bismuth selenobromide (BiSeBr) in P3m1, #156, sheet, 1L; HSE06+BSE; E_B of the lowest-lying direct exciton: 0.681 eV; E_X (lowest bright state): 2.070 eV
Rh6Al2B in Fm-3m, #225, Sn_Al, 1 out of 8; HISS; DOS within ~0.4 eV of E_F: 0.381 states/eV per atom
Ag2AuVSe4 in P-42m, #111; PBEsol (remark: doubtful); electron effective mass m*: 3.70 m₀
WMoS2Se2 in C2/m, sheet, 3 layers; HSE06+D3 (remark: doubtful); EA: 3.5 eV
CoPd2Ni in R3m, #160, (11-20) facet, film 6.6 angstroms in thickness; r2SCAN; magnetic moment per atom: 0.9 Bohr magnetons per atom
BaZnP in C2/m, (110) surface, 11.7 Å film; r2SCAN; surface energy σ: 0.8 J m⁻²
SrCaIn2Al2Te4Se4 in P2, #3; HSE06; computed bandgap energy: 1.8 eV
In2Ga4BP7 in Cm, #8, Si_In (site 2 of 2), 1 out of 4; WC (remark: doubtful: it includes the strain energy of another functional's geometry); substitutional energy: 0.4 eV